## Si(110), with one H on each top Si atom, reaction Si-H* + MoO2Cl2 → Si-MoO2Cl* + HCl (ligand exchange on a hydrogen-ended surface), 1.25 nm² cell
r²SCAN+rVV10 results
d(H–Cl) at the TS (bond formed): 1.43 Å
d(Mo–Si) at the TS (bond formed): 2.71 Å
TS bond length of the Si–H bond that is cleaved: 2.10 Å
TS bond length of the Mo–Cl bond that is cleaved: 2.63 Å
lower bound on the imaginary frequency of the transition state: 272 1/cm

## hydroxylated α-cristobalite SiO$_{2}$(101) with 4.9 single silanols per nm², reaction O-AlCl2* + H2O → O-AlCl(OH)* + HCl (co-reactant's ligand exchange; following O-H* + AlCl3 → O-AlCl2* + HCl; the grafted Al is bonded to one O and one OH of the surface), 1.63 nm² surface cell
r²SCAN+rVV10 results
d(H–Cl) at the TS (bond formed): 1.82 Å
d(Al–O) at the TS (bond formed): 1.84 Å
TS bond length of the O–H bond that is cleaved: 1.03 Å
TS bond length of the Al–Cl bond that is cleaved: 2.92 Å
lower bound on the imaginary frequency of the transition state: 136 1/cm